DFT results

## Hf4CuN2 in Cmcm, orthorhombic
r²SCAN results
Fermi-level DOS projected onto Hf 5d orbitals (per eV per Hf atom): 0.49
Fermi-level DOS projected onto Cu 3d orbitals (per eV per Cu atom): 0.14
Fermi-level DOS projected onto N 2p orbitals (per eV per N atom): 0.076

## PtIn4Ga in I41/amd, tetragonal
r²SCAN results
DOS at EF with SOC: 0.33 per eV per atom